compound	case	method	remark	result
SiHCl3 adsorbed on Ni-terminated δ-Ni2Si(100) (axes b < a < c)	-	rev-vdW-DF2	this method missed its lab check; some starts fell apart, so it may be short-lived	chemisorption or physisorption energy (negative if bound) -1.57 eV; formation energy referenced to gas-phase HCl, SiH4 and H2 -3.99 eV
AlMe3 adsorbed on bare amorphous HfO2	associative (non-dissociative) adsorption at 0.84 nm⁻²	HSE06-D3//r2SCAN+rVV10	not checked against measurements; one small patch, and a learned potential made the glass; counts from the monomer, though the vapour can be largely dimers	E_slab+ads − E_slab − E_ads,free -2.58 eV
SiH4 adsorbed on monolayer WSe2 (freestanding)	associative (non-dissociative) adsorption at 0.66 nm⁻²	HSE06-D3//r2SCAN+rVV10	not checked against measurements	E_slab+ads − E_slab − E_ads,free -0.33 eV
InMe3 adsorbed on β-Si3N4(0001) with 6.0 F and 6.0 NH per nm²	associative (non-dissociative) adsorption at 0.67 nm⁻²	rev-vdW-DF2//r2SCAN+rVV10	not checked against measurements	E_slab+ads − E_slab − E_ads,free -0.45 eV
1,3-dimethylimidazol-2-ylidene adsorbed on amorphous SiO2 with 4.1 Si-CH3 per nm²	associative (non-dissociative) adsorption at 0.69 nm⁻²	HSE06-D3//r2SCAN+rVV10	not checked against measurements; one small patch, and a learned potential made the glass	E_slab+ads − E_slab − E_ads,free -1.07 eV
Cl2 adsorbate on a clean MgO(100) substrate	associative (non-dissociative) adsorption at 0.71 nm⁻²	ωB97M-V//r2SCAN+rVV10	not checked against measurements	E_slab+ads − E_slab − E_ads,free -0.32 eV
AlHCl2 adsorbed on Al/Ir-terminated IrAl(110)	-	rev-vdW-DF2	this method missed its lab check; a bond is so stretched that an adsorbate may be little more than its pieces	chemisorption or physisorption energy (negative if bound) -3.05 eV; formation energy w.r.t. Al(s) + HCl(g) + H2(g) -4.71 eV
cyclo[C(CH(CH3)2)CH2CH2C(CH3)CHCH] adsorbed on Ru(10-15)	-	rev-vdW-DF2	this method missed its lab check	chemisorption or physisorption energy (negative if bound) -3.27 eV; E_f (vs. CH4(g), H2(g)) 5.40 eV